Formula; Space group; System; Functional; Remark; Result
SiC; F-43m, #216; Si-site Cr impurity at the Lomer edge dislocation with C core, Burgers vector 1/2⟨110⟩, line along ⟨110⟩, glide plane (001), core structure: 5/7 ring, one defect per 12.3 Å of line; HSE06 on r2SCAN geometries; "not checked against measurements; the crystal between the cell's cores is strongly sheared"; "most stable charge state (at the core, Fermi level at mid-gap) 0.00 e; most stable charge state (in the bulk, Fermi level at mid-gap) 0.00 e; transition level above the bulk valence band (0/-1, at the core) 1.36 eV; transition level above the bulk valence band (+1/0, in the bulk) 0.12 eV"
MoSi2; I4/mmm, #139; free-standing (101) slab, 1.19 nm thick,, 12 atomic layers, both faces Si-terminated and cut 0.99 Å above the next Mo layer, with 7.4 O atoms/nm² adsorbed in an ordered layer on the top face, 300 K, current along [010], by projection on atomic spheres; r2SCAN meta-GGA; -; "share of the ballistic conductance (on the adsorbed O) 6.2 %; share of the ballistic conductance (layer 1 from the top, Si) 2.2 %; share of the ballistic conductance (layer 2 from the top, Mo) 28.9 %; share of the ballistic conductance (layer 3 from the top, Si) 0.9 %; share of the ballistic conductance (layer 4 from the top, Si) 1.7 %; share of the ballistic conductance (layer 5 from the top, Mo) 15.1 %"
Mo2C; Pbcn; V on Mo's site, rich limits set by the pure elements or spontaneous vacancies, ignoring other compounds; r2SCAN meta-GGA; not checked against measurements; "solution energy (Mo-rich, V from bulk V) -0.76 eV; solution energy (C-rich, V from bulk V) -1.02 eV"
reaction MoO2(acac)2* → MoO2(CH3C(O)CC(CH3)O)(acac)* + H* on Mo(110) precovered with 9.1 NH per nm²; -; 1.75 nm² cell, acac: acetylacetonate; harmonic transition-state theory on optB88-vdW//rev-vdW-DF2; "the same calculation in rev-vdW-DF2 missed its lab check on clean surfaces' barriers; the layer has a lower arrangement that the search missed; the layer rearranges into a higher form than its reference, and a lower one may exist; any barrier to entering the layer is left out; may be too fast, as any rise to the separated fragments isn't counted"; log10 of the reaction probability per collision from the gas (300 °C, if the layer doesn't block it) 0.0
Al(CH3)2Cl* → Al(CH3)2* + Cl* on F-precovered Al/Ir-terminated IrAl(110) (9.8 F/nm²); -; 1.02 nm² cell; rev-vdW-DF2; "this method missed its lab check on clean surfaces' barriers; the layer has a lower arrangement that the search missed; the saddle has no imaginary mode on a rigid slab; the surface itself rearranges; the layer rearranges into a higher form than its reference, and a lower one may exist; the search may have missed a lower arrangement of the layer; may include a further rebuilding of the surface; it binds differently on the clean surface; the clean surface's value is doubtful"; energy of the transition state less that on the clean surface, both relative to the gas -1.06 eV
HfZrO4; Pc; Ga on Hf's site next to Si on Hf's site, polar orthorhombic phase, Hf and Zr in alternate (001) planes, charge -1, C1 symmetry, local vibrational mode: the highest of 3, mainly a stretch of O-Si; r2SCAN meta-GGA; -; "share of the mode's kinetic energy (on an O 1.64 Å from the defect's Si) 0.50; share of the mode's kinetic energy (on the defect's Si) 0.35; share of the mode's kinetic energy (on an O 1.66 Å from the defect's Si) 0.06"
VAl3; I4/mmm, #139; D022 structure, in shear on (001) along [110], other stresses relaxed; r2SCAN meta-GGA; "not checked against measurements; run without spin, though a magnetic state lies lower at the highest stress; approximate; only a few wavevectors were tested"; "true stress at the first instability (by a soft phonon) 17.7 GPa; engineering shear strain at the first instability 19.1 %"
zinc-blende SiGe; -; silicon vacancy adjacent to interstitial hydrogen, an ordered alloy, net spin 2 μB at charge -1 and 1 μB at charge -2; r2SCAN meta-GGA; "the spin is unsure; from an extrapolated curve; such barriers missed their lab check, and real ones can be far lower"; classical capture barrier from the configuration-coordinate curves (hole capture at charge -2) 0.64 eV
unfunctionalized RuAl(110); -; ordered monolayer of the thiol C12H23F3S (R-SH → RS* + ½ H2, R = 12,12,12-trifluorododecyl); BEEF-vdW on rev-vdW-DF2 geometries; "not checked against measurements; r2SCAN+rVV10's magnetism here may be an artefact; a small difference, which magnifies errors"; reaction energy per added molecule (on going from 3.19 to 3.99 per nm², negative if favourable) -3.3 eV
gas-phase formation of MoO(SiHCl2)Cl2 and HCl from MoOCl3 and SiH2Cl2 by silylation; -; -; ωB97X-D3(BJ); -; "Mo-Si distance (new bond in the first product) 2.48 Å; Mo-Si Mayer bond order (new bond in the first product) 0.96; Hirshfeld charge on the Mo in the first product 0.63 e; H-Cl distance (new bond in the second product) 1.28 Å; H-Cl Mayer bond order (new bond in the second product) 0.99"
amorphous In-Ga-Zn oxide (In:Ga:Zn = 1:4:1); -; "Ga atom (bonded to 4 O; 2.33 Å from the defect) at interstitial H (charge -1; as a hydroxyl; nearest metals Ga at 2.3 Å, Zn at 2.6 Å, Ga at 2.6 Å, In at 2.8 Å and Zn at 2.9 Å)"; r2SCAN meta-GGA; "such values missed their lab check; a learned potential made the glass; metals trap two of the electrons, and in HSE06 such forms are almost never as stable as charge +1; includes a lasting rearrangement of the glass"; "quadrupole coupling C_Q of ⁷¹Ga 26.8 MHz; field-gradient asymmetry η 0.24"
Ge(111) with one H bonded to every outermost Ge atom; -; etch step (*Ge)SiCl3 + Cl(g) → *Ge• + SiCl4(g) (Cl• breaking the last Si-Ge back bond, from the Si side), 1.25 nm² cell; RPBE//r2SCAN+rVV10; "not checked against measurements; without the halogen atom's spin-orbit coupling"; reaction energy (from the separated reactants to the separated products, at the best site found) -2.29 eV
polar Pca2_1 Hf0.5Zr0.5O2(001) slab between two RuAl(110) electrodes held at the same potential; -; 8 cation planes thick, ordered alloy, CsCl-type RuAl strained to fit the film, abrupt single-domain model, polarization counted from cubic fluorite, with 1/2 F added for each outermost cation at its top interface, polarized away from the top interface; spin-polarized r2SCAN+rVV10 on geometries relaxed without spin; "not checked against measurements; includes any change in the interface's reconstruction"; energy change from the stoichiometric interface (relative to F2 at 0 K, uncorrected) -3.85 eV per F added
the reaction Hf(MeCp)* → Hf(cyclo[C(CH2)CHCHCHCH])* + H* on Si-terminated HfSi(210) (axes b < c < a); -; -; rev-vdW-DF2; this method puts whole depositions too far uphill; reaction energy (each species adsorbed separately) 0.05 eV
the transition state of the gas-phase protolysis TiFI3 + HI → TiI4 + HF; -; singlet path; ωB97X-D3(BJ); -; "magnitude of the imaginary frequency 812 cm-1; total Hirshfeld charge on the first reactant's atoms -0.06 e"
additional Ge atom in organosilicate glass (SiCOH) containing one CH3 group for every three Si; -; charge +1, Fermi level at mid-gap, mean over cells' lowest sites; PBEsol on r2SCAN geometries; "not checked against measurements; the glass is a bond-switching model"; "solution energy (against bulk Ge) 3.17 eV; solution energy (against a free Ge atom) -0.98 eV"
amorphous GeSe2; -; one H2O molecule, at one cell's bottleneck, centred 2.47 Å from the nearest atom of the undisturbed glass, closest contact H to Se 2.38 Å, at the transition state; r2SCAN+rVV10; "a learned potential made the glass; bonds of the glass change; a lower path may be missing; the top is approximate, as no saddle converged"; "harmonic wavenumber of the guest with the glass held still (highest mode) 3770 cm-1; harmonic wavenumber of the guest with the glass held still (2nd highest mode) 3580 cm-1; harmonic wavenumber of the guest with the glass held still (3rd highest mode) 1520 cm-1; harmonic wavenumber of the guest with the glass held still (4th highest mode) 450 cm-1; harmonic wavenumber of the guest with the glass held still (5th highest mode) 290 cm-1; harmonic wavenumber of the guest with the glass held still (6th highest mode) 270 cm-1"
amorphous In-Ga-Zn-O (In:Ga:Zn = 1:2:1); -; "O atom (bonded to 2 In, 1 Ga and 1 Zn; 3.71 Å from the defect) at an O vacancy holding one H (charge -1; as H on metal; the missing O was bonded to 1 In, 1 Ga and 1 Zn; nearest metals Zn at 1.7 Å, Ga at 1.9 Å, In at 2.6 Å, Ga at 3.0 Å and Ga at 3.4 Å)"; LAK on r2SCAN geometries; "such values missed their lab check; a learned potential made the glass; it may ionize in a larger cell; metals trap two of the electrons, and in HSE06 such forms are almost never as stable as charge +1"; quadrupole coupling C_Q of ¹⁷O 3.63 MHz
baddeleyite-type HfO2; -; aluminum at the hafnium position adjacent to tungsten at the hafnium position, charge -1, spin 1, about C1 symmetry, nucleus: Hf with 7 O at 2.04 to 2.25 Å, 3.45 Å from the atom with the most spin; HSE06 hybrid DFT; "hardly checked against measurements for such a metal; the isotropic part lacks core polarization"; "isotropic ¹⁷⁷Hf hyperfine coupling a 7.57 MHz; axial ¹⁷⁷Hf hyperfine coupling b (A∥ = a + 2b) 0.26 MHz"
Y-doped layered hexagonal AlN (33.3% of cation sites, layers held flat); -; clamped to the wurtzite phase's (0001) plane at +1% biaxial strain, one quasi-random Al32Y16N48 cell; HSE06 on r2SCAN+rVV10 geometries; not checked against measurements; "highest filled level relative to the wurtzite film's (aligned at the anions) 0.84 eV; lowest empty level relative to the wurtzite film's (aligned at the anions) -0.39 eV"
oxygen-modified β-Si3N4(10-10) (formerly bare, 2 N substituted by 3 O, 3.0 per nm²); -; recoil ejection of Si from the surface, kick along the outward normal to the Si atom, which has 1 Si-N and 3 Si-O bonds to the surface and lies 1.04 Å below the highest atom, 1.32 nm² cell at 0 K; r2SCAN+rVV10 on r2SCAN geometries; not checked against measurements; frozen-atom removal energy (to take neutral Si far away with every atom frozen) 18.53 eV
monoclinic HfO2(001) between TiN(111) electrodes; -; "Ti atom (bonded to 1 H at 1.95 Å, 3 N at 2.03 to 2.10 Å and 1 O at 2.21 Å; bonded to the added H; in the electrode's outer plane) at interstitial H (0.9 Å outside the electrode's outer plane) in a stack"; LAK ΔSCF on r2SCAN geometries; "atoms' shifts narrowly missed their lab check; one small model of the interface"; "core-level Ti 2p3/2 binding energy (from the Fermi level, calibrated to one measured line) 454.56 eV; core-level Ti 2p binding-energy shift (relative to the mean line inside the electrode without the defect) -0.52 eV"
single F atom adsorbed on Ir(110); -; -; DFT (PBEsol); the same calculation in r2SCAN+rVV10 missed its lab check on barriers; hopping diffusion barrier in the easiest direction 0.205 eV
gaseous Si(OMe)3(OAc); -; name: (acetato)trimethoxysilane; G0W0@ωB97X-D3(BJ)//ωB97X-D3(BJ); -; "binding energy of occupied level 1 (counted from the highest, with levels of like energy grouped) 10.7 eV; binding energy of occupied level 2 (counted from the highest, with levels of like energy grouped) 11.1 eV; binding energy of occupied level 3 (counted from the highest, with levels of like energy grouped) 11.5 eV; binding energy of occupied level 4 (counted from the highest, with levels of like energy grouped) 11.8 eV; binding energy of occupied level 5 (counted from the highest, with levels of like energy grouped) 12.2 eV; binding energy of occupied level 6 (counted from the highest, with levels of like energy grouped) 12.5 eV"
Ga vacancy near the interface of SiO2 on the polar faces of GaN; -; 3.3 Å into the GaN from interface 1, the Ga face, (0001), of GaN against SiO2, at a site bonded to 4 N; HISS; "one site in one model; not converged with the cell's size; the same calculation in HSE06 missed its lab check"; "transition level above valence band of GaN (-1/-2) 2.12 eV; transition level above valence band of GaN (-2/-3) 2.69 eV"
amorphous In-Ga-Zn-O (In:Ga:Zn = 2:1:1); -; "O atom (bonded to 1 In, 1 Ga and 1 Zn; 3.72 Å from the defect) at an O vacancy (charge 0; the missing O was bonded to 3 In and 1 Zn; nearest metals In at 1.8 Å, Zn at 2.1 Å, In at 2.3 Å, In at 2.3 Å and Ga at 3.3 Å)"; LAK on r2SCAN geometries; "such values missed their lab check; a learned potential made the glass"; quadrupole coupling C_Q of ¹⁷O 4.51 MHz
decomposition of surface-bound (CH3)2NNH2 to surface-bound CH3N(CH2)NH2 and H on Rh(111) with 9.9 coadsorbed CO per nm²; -; 1.01 nm² cell; rev-vdW-DF2; "this method missed its lab check on clean surfaces' barriers; the layer rearranges into a higher form than its reference, and a lower one may exist"; "activation barrier from the adsorbed reactant 0.74 eV; energy of the transition state less that on the clean surface, both relative to the gas -0.01 eV"
WSi2; I4/mmm, #139; silicon vacancy; RPBE + transition-state theory with r2SCAN vibrations; the same calculation in r2SCAN missed its lab check on diffusion in compounds; log10 of the defect's own diffusion coefficient in cm²/s at 300 °C (along c) -11.4
alpha-Al2O3; -; chlorine at the oxygen position adjacent to gallium at the aluminum position, charge 0, spin 1/2, about C1 symmetry, nucleus: Al with 5 O at 1.78 to 2.00 Å and 1 Cl at 2.13 Å, 4.18 Å from the atom with the most spin; PBEsol on HSE06 geometries; "this charge is never the stable one; the isotropic part lacks core polarization"; "isotropic ²⁷Al hyperfine coupling a 15.4 MHz; axial ²⁷Al hyperfine coupling b (A∥ = a + 2b) 0.63 MHz"
monoclinic Ga2O3; -; platinum at the gallium position, charge 0, spin 1/2, on the Ga site with 6 O at a mean 2.00 Å, about C1 symmetry, nucleus: Ga with 6 O at 1.94 to 2.06 Å, 3.1 Å from the atom with the most spin; DD-PBE0 on HSE06 geometries; the sign means little, as η is near 1; quadrupole coupling eQVzz/h of ⁶⁹Ga 6.81 MHz
NbN; P-6m2, #187; interstitial iridium; r2SCAN meta-GGA; not checked against measurements; solution energy (against bulk Ir) 11.23 eV
diamond cubic Si; Fd-3m, #227; substitutional platinum impurity adjacent to a silicon self-interstitial, net spin 1 μB at charge +1 and 0 μB at charge 0; DD-r2SCAN; "it has rearranged away from the named sites; from an extrapolated curve; such values missed their lab check"; "relaxation energy (charge +1, from the geometry of charge 0) 0.06 eV; Huang Rhys factor (charge +1, from the geometry of charge 0) 2.7"